Calculated properties

the aqueous cleavage of the Ge-O bond of Ge(OH)3-OSiH3 (a cluster model of SiGe's oxide) by HO2⁻ (keeping its O-O bond) (plus 3 explicit H2O, etchant conc. 1 M, proceeding associatively) was studied in LC-ωPBE-D3(BJ)/SMD//B3LYP-D4 (remark: this method missed its lab check), where its activation free energy at 25 °C (largest rise from the reactants or any earlier minimum) equals 45.3 kJ/mol and its log10 of the per-bond transition state theory rate in s⁻¹ at 25 °C in 1 M etchant equals 4.9.

Pd on Si's site in zinc-blende SiGe (F-43m) (an ordered alloy, net spin 1 μB at charge +1 and 0 μB at charge 0) was studied in hybrid DFT (HSE06) (remark: the same atoms are lower as another defect; the spin is unsure; such values missed their lab check), where its ΔE_rel at q = +1, initial geometry q = 0 equals 0.13 eV, its electron–phonon coupling strength (Huang–Rhys factor) in charge state +1, from the geometry of charge state 0 equals 9.4, its accepting-mode phonon energy ħΩ for charge state +1, along the +1/0 configuration coordinate equals 13 meV, its ΔE_rel at q = 0, initial geometry q = +1 equals 0.13 eV, its electron–phonon coupling strength (Huang–Rhys factor) in charge state 0, from the geometry of charge state +1 equals 9.7 and its accepting-mode phonon energy ħΩ for charge state 0, along the +1/0 configuration coordinate equals 14 meV.

near-interface regular Al–O bond, a-Al2O3 on a-InGaZn4O7 (1.3 Å into the amorphous Al2O3 from interface 2, total charge 0, reaction: among the atoms of Al-O + HF, a step that breaks Ga-O, In-O, Zn-F, Zn-O, O-Al, O-H, Al-O and Al-O and forms In-O, Zn-O, O-Al, O-H, O-Al, Al-O, Al-F and Al-F) was studied in HISS (remark: one path at one site in one model; a more direct path may be much lower; more than one step, with one saddle converged; not checked against measurements), where its ΔE_TS vs. neutral site + HF(g) equals 1.70 eV.

GaN:Se (P63mc, [Se] = 1.2×10²¹ cm⁻³, 2.78% of N sites) (periodic dopants in the neutral charge state, lattice vectors of the r2SCAN-relaxed undoped host, spin-orbit effects omitted) was studied in HSE06 on r²SCAN geometries (remark: this method missed its lab check), where its Fermi level position above the VBM equals 4.394 eV, its shift of the absorption edge to higher energy equals 1.394 eV, its optical effective mass of electrons m*_opt equals 0.443 m_0 and its bare plasma energy equals 1.95 eV.

Within DFT-PBEsol, random vacancies on the Ti sublattice of TiSi2 (Fddd, no. 70) (c = 2.9/100 per lattice site, or 9% relative to Ti sites only) is found to have a minimum Ti–Ti nearest-neighbor distance of 3.07 Å, a d_min(Ti–Si) of 2.50 Å and a minimum Si–Si nearest-neighbor distance of 2.44 Å.

Within DFT-PBEsol, the point defect B_i in Al (Fm-3m, no. 225) (in the lowest-energy configuration along its migration path) (remark: this method missed its lab check) is found to have a triply degenerate eigenvalue of the elastic dipole tensor (> 0 for dilatation of the crystal) of 5.3 eV.

Within r²SCAN+rVV10, an N atom (bonded to H, C and N, and to Ru of the surface) of intact adsorbed 1,2,4-triazole on clean Ru(0001) (0.99 nm⁻² coverage) is found to have an interatomic distance between bonded N and H atoms of 1.02 Å, an interatomic distance between bonded N and C atoms of 1.45 Å, a nitrogen–nitrogen bond length of 1.45 Å, an adsorbate–surface N–Ru bond length of 2.12 Å and a vertical offset Δz from the highest non-H atom of the pre-adsorption surface of 2.0 Å.

Within RPBE//rev-vdW-DF2, MoOBr2 adsorbed on the Mo(111) surface (remark: the same calculation in rev-vdW-DF2 missed its lab check on binding energies) is found to have a harmonic Gibbs free energy of adsorption at 10 Pa and 200 °C of -3.51 eV, a harmonic Gibbs free energy of adsorption at 10 Pa and 300 °C of -3.20 eV and a harmonic Gibbs free energy of adsorption at 10 Pa and 400 °C of -2.90 eV.

Si2Cl6 on Ni-terminated δ-Ni2Si(100), indexed with b < a < c was studied in detailed balance with unit sticking on r²SCAN+rVV10//rev-vdW-DF2 (remark: the same calculation in rev-vdW-DF2 missed its lab check on binding energies), where its log10 k_des (s⁻¹) at 200 °C equals 3.8, its log10 k_des (s⁻¹) at 300 °C equals 6.1 and its log10 k_des (s⁻¹) at 400 °C equals 7.7.

Within DFT-PBEsol, the Σ3 (44-5)/(-2-27) asymmetric tilt grain boundary about [1-10] in IrAl (CsCl structure) (remark: not checked against measurements) is found to have an interfacial energy of the grain boundary of 0.817 J/m².

Within LAK, Al2Pd2La (P4/nmm, no. 129) (cell and coordinates from the r²SCAN meta-GGA) is found to have a resistivity–mean free path product for transport along a, constant-λ approximation of 9.47 ×10⁻¹⁶ Ω m², a c-axis ρ₀λ figure of merit in the constant-mean-free-path approximation of 38.2 ×10⁻¹⁶ Ω m² and a constant-mean-free-path ρλ (harmonic mean over the three principal axes) of 12.6 ×10⁻¹⁶ Ω m².

interstitial hydrogen near the interface between GeO2 and Ge(001) (d = 1.7 Å from interface 1 into a-GeO2, bonding: 1 O (q = +1), 1 H (q = -1)) was studied in TASK (remark: one site in one model; a metastable level in HSE06; the H stays a proton, with its electrons on the stack's own atoms; the same calculation in HSE06 missed its lab check), where its +1/0 trap level above the germanium valence band edge equals 0.58 eV.

Within r²SCAN on HSE06 geometries, a vacancy of Ga next to a vacancy of P in zinc-blende GaP (F-43m) (charge -1, spin 1/2, about Cs symmetry, nucleus: Ga with 3 P at 2.31 to 2.32 Å, 4.21 Å from the atom with the most spin) (remark: this charge is never the stable one; the isotropic part lacks core polarization; in a test radical the isotropic part was over 25% off the all-electron value) is found to have an A_iso(⁶⁹Ga) of 61.0 MHz and a b(⁶⁹Ga) (axial hf term, A∥ = a + 2b) of 26.6 MHz.

an isolated Br⁰–Rh⁰ atom pair (lowest-energy state found, zero impact parameter, as a function of c.m. collision energy) was studied in scalar-relativistic Hartree-Fock (remark: not checked against measurements), where its distance of closest approach at 1000 eV equals 0.644 Å and its distance of closest approach at 3000 eV equals 0.4628 Å.

Within rev-vdW-DF2, pseudomorphic Nb/TiC(100) with a clean substrate surface (remark: the same calculation in r2SCAN+rVV10 missed its lab check on wetting) is found to have an energy per atom to add ML 1, referenced to strain-free bulk metal (negative if wetting) of 0.51 eV, a ΔE_f (ML 2) per atom vs. unstrained bulk metal of 0.27 eV, a ΔE_f (ML 3) per atom vs. unstrained bulk metal of 0.14 eV and a change in surface free energy from the first ML at 0 K, with the metal chemical potential set to the bulk metal of 0.88 J/m².

Ir(CH2CCH2)(CO)3 adsorbed on the Ir(211) surface was studied in rev-vdW-DF2 (remark: this method missed its lab check; some starts fell apart, so it may be short-lived), where its formation energy taking Ir(s), CH4(g), H2O(g) and H2(g) as the reference states equals 5.37 eV.